| formula | space group | case | theory | remark | highest zone-center phonon [cm-1] |
|---|---|---|---|---|---|
| Sc2Mn2CoNi3 | Fmmm | - | r2SCAN meta-GGA | without LO-TO splitting | 307 |
| Pt5 Rh1 | P4/mmm | - | DFT (PBEsol) | without LO-TO splitting | 215 |
| Ba3 O9 Pb1 Zr2 | P$\bar{3}$m1 | - | MACE-MPA-0 (machine-learned potential) | without LO-TO splitting | 725 |
| CsYBiH | P3m1 | - | PET-MAD-S 1.6 (machine-learned potential) | without LO-TO splitting | 1275 |
| S1 Se5 Zr3 | P3m1 | (0001) plane strained biaxially by -1% | rVV10 | without LO-TO splitting | 303 |
| Co4 Fe1 | R$\bar{3}$m | in the unit cell of IrCo$_{4}$ | PET-OMat-S (machine-learned potential) | without LO-TO splitting | 242 |
| Ca1 Cl1 O6 Tl1 | P312 | - | r2SCAN meta-GGA | without LO-TO splitting | 670 |
| C4 Hf2 Mo1 Si1 | P3m1 | +2.25% [1$\bar{1}$00] uniaxial strain | PET-OMAD-S (machine-learned potential) | without LO-TO splitting | 742 |